DFT results

Compound  System  Theory  Remark  Co 2p3/2 BE shift from the substrate signal [eV]  Initial-state contribution to the Co 2p3/2 core-level shift relative to the substrate peak [eV]  ΔBE_final(Co 2p3/2) vs. substrate peak [eV]
adsorbate-free Co (0001) facet  surface Co atom (bonded to 9 Co, and to W of the adsorbate; 0.2 Å below the adsorbate-free surface's top heavy atom) beside reacted WCl6 (split into Cl4W (on Co) and 2 × Cl (on Co)), coverage = 1.19/nm2  r²SCAN ΔSCF on r²SCAN+rVV10 geometries  its lab check passed, but had no case like this; other products may be lower; about the mean of a spin-split line  0.26  0.21  0.05